We ran DFT (LDA) on Pd3Al (Cmmm) and found that its volume is 14.0 Å³ per atom.
When CsRbZnFeH6 (P3m1) is calculated with DFT-r2SCAN, the volume is 14.8 Å³ per atom.
When Pd2Ag3 (R-3m) is calculated with DFT-PBEsol, the volume is 15.7 Å³ per atom.
When Ta4Re3 (I4/mmm) is calculated with DFT-PBEsol, the E_form is -0.39 eV atom⁻¹.
We ran rev-vdW-DF2 on Hf3SnSe7Te (P3m1) and found that its volume is 26.0 Å³ per atom.
When Zr2NbSnS8 (P2/m) is calculated with HSE06+D3(BJ), the calculated band gap E_g is 0.00 eV.
When NbW4Mo2 (Cm) (biaxially strained by +3% in the (001) plane) is calculated with LDA+SOC, the average DOS within approximately ±0.2 eV of the Fermi level is 0.458 states/eV per atom.
We ran DFT (LDA) on delta-SnAu (P63/mmc) and found that its calculated band gap E_g is 0.00 eV. Experimentally, SnAu (P63/mmc) has a band gap of 0 eV (B8_1, a metal, no gap).
When TlPbCl3 (Pnma) (keeping the TlPbBr3 lattice) is calculated with DFT-r2SCAN (remark: doubtful: a control may not isolate what it is meant to, or may not be quite as described), the electron effective mass is 0.51 m_e.
We ran PET-MAD-S 1.6 (machine-learned potential) on Cs2SnCl5Br (I4mm) (keeping the Cs2GeCl5Br lattice) and found that its second-order elastic constant C44 is 10.67 GPa, its VRH Poisson's ratio is 0.286, its isotropic aggregate V_P is 2.541 km/s, its aggregate shear-wave velocity V_S is 1.390 km/s and its θ_D from the mean sound velocity is 146.4 K.
We ran HSE06+D3 on C6H10N4O (P-1) (at 1 GPa) and found that its calculated minimum direct energy gap is 5.122 eV and its m_h* (harmonic average over directions) is 4.155 m_e.
When Cs2CuRhF6 (Fm-3m) is calculated with DFT-r2SCAN (remark: doubtful), the m_h* (harmonic average over directions) is 1.227 m_e.
When Si13C (Imm2) is calculated with MACE-MPA-0 (machine-learned potential), the frequency of the lowest Γ-point optical mode (negative values denote imaginary frequencies) is 84.16 1/cm.
We ran PBEsol0 on scheelite-type RbReO4 (+3% (100) biaxial strain, out-of-plane dimension fixed) and found that its calculated minimum direct energy gap is 6.473 eV.
We ran optB88-vdW on Nb2Pt2Se5Te3 (P3m1) and found that its average DOS within approximately ±0.4 eV of the Fermi level is 0.506 states/eV per atom.
When Ga3Se2S (P3m1) (under an applied pressure of 4 GPa) is calculated with HSE06+D3, the volume is 21.5 Å³ per atom.